First-principles data

Q: What does r2SCAN+rVV10 give for rutile TiO2 with 1 Gd for Ti and 1 F for O in 16 formula units (lowest arrangement found, stress-free, space group Cm) (remark: not checked against measurements; the rutile cell can't hold a distortion that may lower it)?
A: The mean bond distance around Ti is 1.948 Å, the minimum first-shell bond length R_min of Ti is 1.788 Å, the CN_eff(Ti) is 5.7, the maximum Ti displacement from the ideal position is 0.24 Å, the mean bond distance around Gd is 2.210 Å and the minimum first-shell bond length R_min of Gd is 2.163 Å.